Calculated properties

1. 4H-SiC (P63mc), Cl on C's site next to N on C's site, 4H polytype, charge +1, spin 1/2, on the hexagonal site of C and the hexagonal site of C, about C1 symmetry, nucleus: Cl with 3 Si at 2.21 to 2.43 Å, part of the defect, 2.43 Å from the atom with the most spin: PBEsol on HSE06 geometries quadrupole coupling eQVzz/h of ³⁵Cl 20.9 MHz, net spin on the atom (in its Voronoi cell) 0.021 electrons
2. GaN(0001), with OH on three in four of the top Ga atoms and H2O on the rest, reaction O-H* + TiCl4 → O-TiCl3* + HCl (first ligand exchange), 1.05 nm² cell: RPBE//r²SCAN+rVV10 (remark: not checked against measurements; other bonds change too; the polar slab has an unscreened field) adsorption energy before reaction (negative if bound) 0.12 eV, reaction energy (from the separated reactants to the separated products) 0.22 eV, reaction energy (from the separated reactants to the adsorbed products, before desorption) 0.08 eV, desorption energy of the gaseous product 0.14 eV
3. first transition state in the aqueous cleavage of the Ge-O bond of Ge(OH)3-OSiH3 (a cluster model of SiGe's oxide) by HF2⁻, 6 further explicit waters, etchant at 1 mol/L, associative path; at this point: Ge-F forms: B3LYP-D4/C-PCM Ge-O distance (bond to the leaving group) 1.794 Å, magnitude of the imaginary frequency 119 cm-1, Ge-F distance (forming bond) 2.444 Å, angle between the forming bond and the bond to the leaving group 177 degrees
4. reconstructed F-terminated a-SiO2 surface, one impact of a neutral 25 eV H atom, perpendicular impact, aimed 0.56 Å laterally from a F atom lying 1.4 Å beneath the top and 0.92 Å from a Si atom 2.3 Å beneath the top, 0 K slab: r²SCAN molecular dynamics (remark: one trajectory, not a mean; a learned potential made the glass) greatest recoil energy of any of the slab's F atoms 1.04 eV
5. gaseous C2H5I, name: iodoethane: binary-encounter-Bethe (BEB) theory on G0W0 levels//ωB97X-D3(BJ) (remark: not checked against measurements) total electron-impact ionization cross section at 10 eV 0.192 Å², total electron-impact ionization cross section at 12 eV 1.11 Å², total electron-impact ionization cross section at 15 eV 2.73 Å², total electron-impact ionization cross section at 20 eV 5.46 Å², total electron-impact ionization cross section at 30 eV 9.03 Å², total electron-impact ionization cross section at 50 eV 11.4 Å²
6. single free-standing layer of hexagonal BN, one impact of a neutral 25 eV Ar atom, incident along the normal, aimed at a point 0.1 Å from the middle of the widest gap between the top atoms, on a line that passes 1.35 Å from N at the top and 1.38 Å from B at the top, slab at 0 K: r²SCAN molecular dynamics (remark: not checked against measurements; one trajectory, not a mean) number of the slab's bonds left broken 0.00
7. amorphous In-Ga-Zn oxide (In:Ga:Zn = 3:2:1), O atom (bonded to 1 In and 2 Ga; 3.20 Å from the defect) at an O vacancy (charge +2; the missing O was bonded to 1 In and 2 Ga; nearest metals In at 1.9 Å, Ga at 2.2 Å, Ga at 2.7 Å, Ga at 3.4 Å and Ga at 3.5 Å): r2SCAN meta-GGA (remark: such values missed their lab check; a learned potential made the glass; includes a lasting rearrangement of the glass) quadrupole coupling C_Q of ¹⁷O 5.16 MHz, field-gradient asymmetry η 0.61
8. decomposition of surface-bound CHC(CF3)(O)O to surface-bound CHC(CF3)O and oxygen adatom on Ir(100): rev-vdW-DF2 (remark: not checked against measurements) reaction energy (each species adsorbed separately) -0.62 eV
9. cubic diamond (C), substitutional Mg impurity complexed with a substitutional O impurity, charge 0, spin 1, about Cs symmetry, nucleus: Mg with 1 O at 1.73 Å and 10 C at 1.83 to 2.59 Å, part of the defect, 2.43 Å from the atom with the most spin: HSE06 hybrid DFT (remark: the ground state is unsure) quadrupole coupling eQVzz/h of ²⁵Mg 30.8 MHz, field-gradient asymmetry η 0.40, net spin on the atom (in its Voronoi cell) 0.068 electrons, net s spin on the atom (in its PAW sphere) -0.004 electrons, net p spin on the atom (in its PAW sphere) 0.026 electrons, net d spin on the atom (in its PAW sphere) 0.021 electrons
10. SiH2I on Si-terminated MnP-type RhSi(011) (cell axes b < a < c) pre-covered with 8.8 Cl/nm², supercell area of 1.58 nm²: RPBE//rev-vdW-DF2 (remark: the same calculation in rev-vdW-DF2 missed its lab check on clean surfaces) formation energy (against SiH4(g), HI(g) and H2(g)) -0.24 eV, change in adsorption energy from the clean surface (positive if weaker) 1.22 eV
11. a-GaZnO (Ga:Zn = 2:1), O atom (bonded to 3 Ga and 1 Zn; 2.61 Å from the defect) at an O vacancy holding one H (charge -1; as H on metal; the missing O was bonded to 3 Ga; nearest metals Ga at 1.7 Å, Ga at 1.8 Å, Ga at 2.2 Å, Zn at 2.9 Å and Ga at 3.1 Å): LAK on r²SCAN geometries (remark: such values missed their lab check; a learned potential made the glass; metals trap two of the electrons; the sign means little, as η is near 1) quadrupole coupling C_Q of ¹⁷O -2.00 MHz
12. monolayer TiOBr2 (NbOI2 type), polar initial guess, then relaxed: DFT (PBEsol) (remark: not checked against measurements) valence band maximum relative to the vacuum above -6.673 eV, conduction band minimum relative to the vacuum above -5.393 eV